First-principles data

Calculations on AlCu [P6/mmm] (-1.2% uniaxial strain along [1-100]) with SevenNet-0 (machine-learned potential) yield a lowest optical phonon at the zone centre (negative if imaginary) of -96.55 cm⁻¹.
With SevenNet-l3i5 (machine-learned potential), we obtain for Sr3Fe2O5 [Immm] (at 4 GPa) a volume of 14 Å³/atom.
With r²SCAN+rVV10, we obtain for Zn₃Ni₂Mg [No. 191] a density of states within about 0.2 eV of the Fermi level of 0.396 states/eV per atom.
With vdW-DF3-opt1, we obtain for HfPbSc₂O₆ [No. 146] (remark: without LO-TO splitting) a top optical phonon of 665 cm-1.
Calculations on Mg2Pd3Sn2 [R3m] with LDA yield an energy of formation of -0.7 eV/atom.
With r2SCAN, we obtain for TiSc₂N₃ [No. 164] a density of 4.681 g/cm³, a mean distance to the nearest neighbour of 2.181 Å, a lattice constant a of 3.103 Å, a lattice constant c of 7.648 Å and a mean distance from the Ti site to its 6 nearest neighbours of 2.149 Å.
Calculations on ZnCdCs₂F₆ [No. 225] with r2SCAN yield an energy of formation of -2.8 eV/atom.
With r2SCAN, we obtain for HgCu₂SiSeTe₃ [No. 8] (-1.2% uniaxial strain along [100]) (remark: without LO-TO splitting) a top optical phonon of 372 cm-1.
With PBEsol, we obtain for TlK₂CsF₄ [No. 8] a hole mass (harmonic mean over directions) of 0.777 m_e, a shear modulus (Hill average) of 8.35 GPa, a Young's modulus (Hill average) of 22.48 GPa, a highest zone-centre vibration of the computed cell of 223.6 cm⁻¹, an energy of mixing from Cs3TlF4 and K3TlF4 in the R3m structure of 32.69 meV/atom and a Poisson's ratio (Hill average) of 0.347.
With r²SCAN+D3(BJ), we obtain for HfTi3S3Se5 [P3m1] a lowest optical phonon at the zone centre (negative if imaginary) of 17.98 cm⁻¹.
With SOGGA, we obtain for Ta4Mo [C2/m] a density of states within about 0.2 eV of the Fermi level of 1.017 states/eV per atom.
Calculations on TaSn₂Se₄Te₂ [No. 156] with HSE06+D3(BJ) yield a volume of 25 Å³/atom.
With PBEsol, we obtain for InY₃N [No. 221] (+0.75% biaxial strain in the (001) plane) (remark: without LO-TO splitting) a top optical phonon of 425 cm-1.
Calculations on K₃F₂Br [No. 71] (+3% uniaxial strain along [100]) with SG4 yield a lowest optical phonon at the zone centre (negative if imaginary) of 43.57 cm⁻¹, a mean electronic relative permittivity of 2.201 and a long-wavelength refractive index (mean over directions) of 1.484.
With rev-vdW-DF2, we obtain for Cu2ZnSnS2Se2 [Fmm2] a calculated band gap of 0.0 eV.
Calculations on PbK₂SeSO₈ [No. 160] with PBEsol (remark: doubtful) yield a mean electron mass of 0.88 m_e.